First-principles data

We ran r2SCAN+U on Y3TiO6 (P-1) and found that its ΔEf is -3.74 eV per atom.
When Sr₂RuNbO₆ (P-62c) is calculated with DFT-r2SCAN, the ΔEf is -2.69 eV per atom.
When CaCuBi (P6₃/mmc) (compare: mixture) is calculated with PBEsol against the same mixture relaxed again, the energy above the competing phase assemblage at the GGA-PBEsol level is 44 meV per atom.
We ran r2SCAN+rVV10 on ScAlNb₂Te₆ (P-3m1) and found that its crystal density is 6.01 g/cm³, its formation energy ΔEcp relative to the most competing phases is 33 meV per atom and its cohesive energy per atom is 4.41 eV per atom.
When ZrSi₂S₆ (C2/c) is calculated with r2SCAN+rVV10, the net spin moment is 0.00 μB per atom.
When MgNi₅As₄ (Pmmn) is calculated with r2SCAN+rVV10, the ΔEf is -0.32 eV per atom.
When Ru2O5 (C2/c) is calculated with r2SCAN+rVV10, the crystal density is 6.41 g/cm³, the cohesive energy per atom is 5.02 eV per atom and the electronic density of states at the Fermi level N(EF) is 0.057 per eV per atom.
We ran a second structure type on LiNbN2 (R-3m) (type: chalcopyrite) and found that its Eg (DFT, chalcopyrite structure) is 2.12 eV.